With optB88-vdW//r2SCAN+rVV10, we obtain for the reaction O-[C3H9Si]* + GaCl3 → O-GaCl2* + [C3H9Si]Cl at a full inhibitor layer of (dimethylamino)trimethylsilane (bound by SiMe3(NMe2) + H* → SiC3H9* + C2H7N; 2.5 per nm²), less one molecule per cell, on a-HfO2 with a surface OH coverage of 6.7 per nm² (slab cell with a surface area of 1.19 nm²) (remark: not checked against measurements; one patch of a glass that a learned potential made) an ETS relative to the separated reactants of 0.31 eV, a ΔEr for forming the adsorbed products from the non-interacting reactants of -0.53 eV and an overall reaction energy, separated reactants to separated products of 0.19 eV. Calculations on the reaction MoCl5 → MoCl4* + Cl* at a full inhibitor layer of aniline (bound by aniline → C6H6N* + ½ H2; 2.7 per nm²) on bare W(110) (1.48 nm² cell) with rev-vdW-DF2//r2SCAN+rVV10 (remark: not checked against measurements; from a constrained structure, not a true saddle; the inhibitors move aside, over an unknown barrier) yield an ETS relative to the separated reactants of -3.27 eV, a ΔE‡ (from the adsorbed state) of 0.12 eV and a TS energy on the inhibited surface relative to that on the uninhibited surface, each at its best site of 2.87 eV. Calculations on the reaction Ru(EtCp)2 → C14H17Ru* + H* (by C-H scission; Ru(EtCp)2 = bis(ethylcyclopentadienyl)ruthenium) at a full inhibitor layer of butanethiol (bound by BuSH → C4H9S* + ½ H2; 5.9 per nm²) on bare Cu(100) (1.01 nm² cell) with rev-vdW-DF2//r2SCAN+rVV10 (remark: not checked against measurements; a surface atom is drawn up, over an unknown barrier; from a constrained structure, not a true saddle; its electronic state is in doubt) yield an ETS relative to the separated reactants of 3.81 eV and a TS energy on the inhibited surface relative to that on the uninhibited surface, each at its best site of 3.52 eV. With RPBE//r2SCAN+rVV10, we obtain for the reaction Mn(EtCp)2 → Mn(EtCp)* + EtCp* (Mn(EtCp)2 = bis(ethylcyclopentadienyl)manganese) on clean Ru(0001) (slab cell with a surface area of 1.01 nm²) (remark: r2SCAN+rVV10 missed its lab check on barriers; from a constrained structure, not a true saddle; the gas's spin state is unsure) an ETS relative to the separated reactants of -0.06 eV. Calculations on the reaction [C6H4N3]* + Mo(CO)6 → [C6H4N3]Mo(CO)5* + CO at a full inhibitor layer of benzotriazole (bound by benzotriazole → C6H4N3* + ½ H2; 5.0 per nm²), less one molecule per cell, on TiN (100), bare (slab cell with a surface area of 1.78 nm²) with optB88-vdW//r2SCAN+rVV10 (remark: not checked against measurements; from a constrained structure, not a true saddle) yield an ETS relative to the separated reactants of 3.95 eV and a ΔE‡ (from the adsorbed state) of 4.46 eV. With HSE06-D3(BJ)//r2SCAN+rVV10, we obtain for the reaction Mo(PhEt)2 → Mo(PhEt)* + PhEt (Mo(PhEt)2 = bis(ethylbenzene)molybdenum) on Si(100)-(2×1):Cl with one Cl per dimer atom (slab cell with a surface area of 1.18 nm²) (remark: r2SCAN+rVV10 missed its lab check on barriers; a lower path may exist; a structure isn't fully relaxed; from a constrained structure, not a true saddle; its electronic state is in doubt) an ETS relative to the separated reactants of 1.24 eV. Calculations on the reaction Ru(PhEt)(Et-chd) → Ru(PhEt)* + Et-chd (Ru(PhEt)(Et-chd) = (1-ethyl-1,4-cyclohexadiene)(ethylbenzene)ruthenium) on w-CoO(0001) with a bridging OH density of 5.7 × 10¹⁴ cm⁻² (Co native oxide model) (slab cell with a surface area of 1.40 nm²) with rev-vdW-DF2//r2SCAN+rVV10 (remark: r2SCAN+rVV10 missed its lab check on barriers; a lower path may exist; this method nearly closes the oxide's gap) yield an ETS relative to the separated reactants of 0.32 eV. Calculations on the reaction MoCl5 → MoCl4* + Cl* at a full inhibitor layer of octylphosphonic acid (bound by OctPO3H2 → PC8H18O3* + ½ H2; 5.9 per nm²), less one molecule per cell, on clean Mo(110) (slab cell with a surface area of 1.54 nm²) with r2SCAN+rVV10 (remark: not checked against measurements; from a constrained structure, not a true saddle; the reference layer relaxed to a lower form; the top may be a constrained point on the way into the layer) yield an ETS relative to the separated reactants of 0.05 eV. Calculations on the reaction O-H* + Hf(NMe2)4 → O-Hf(NMe2)3* + HNMe2 (Hf(NMe2)4 = tetrakis(dimethylamido)hafnium) at a full inhibitor layer of octylphosphonic acid (bound by OctPO3H2 + OH* → PC8H18O3* + H2O; 4.1 per nm²), less one molecule per cell, on a-SiO2 with a surface OH coverage of 4.1 per nm² (slab cell with a surface area of 1.45 nm²) with ωB97M-V//r2SCAN+rVV10 (remark: not checked against measurements; an unconfirmed saddle; one patch of a glass that a learned potential made; the reference layer relaxed to a lower form; the slab has a lower form) yield an ETS relative to the separated reactants of 0.08 eV and a ΔE‡ (from the adsorbed state) of 1.06 eV.